Calculated properties

According to LAK on r²SCAN geometries, an In atom (neighbours O at 2.12, 2.14, 2.15 and 2.37 Å; nearest metal Zn at 3.15 Å; 3.22 Å from the defect) with the most spin in its sphere at an O vacancy holding one H (charge 0; as H on metal; the missing O was bonded to 1 In, 1 Ga and 1 Zn; nearest metals Zn at 1.8 Å, In at 2.4 Å, Ga at 2.8 Å, In at 3.2 Å and Zn at 3.4 Å) in a-InGaZnO<sub>4</sub> at a low density of 5.53 g/cm³ (remark: a learned potential made the glass; it may ionize in a larger cell; this form is never the stable one in HSE06) has a s contribution to the local spin moment in the PAW sphere of 0.185 electrons, a p-projected spin density integrated over the atomic PAW sphere of 0.077 electrons and an on-site d spin population (PAW sphere) of -0.002 electrons.